Calculated properties

| formula | space group | method | atomic volume [A^3/atom] |
|---|---|---|---|
| Fe2Ir3Zn | P4/mmm | PET-OMat-S (machine-learned potential) | 13.1 |
| SrGeF | C2/m | DFT (PBEsol) | 20.5 |
| Nb4NiPt | P4mm | vdW-DF3-opt2 | 16.2 |
| Sc5TiIn6 | Immm | DFT (r2SCAN) | 21.8 |
| Cd2HgS2Se | Cmc21 | DFT (LDA) | 24.8 |
| Be3HgSe4 | P-43m | hybrid DFT (HSE06) | 19.9 |
| Co2NiSi3 | P-3m1 | MACE-MPA-0 (machine-learned potential) | 10.7 |
| In4Sb4SeS3 | Cm | rev-vdW-DF2 | 31.2 |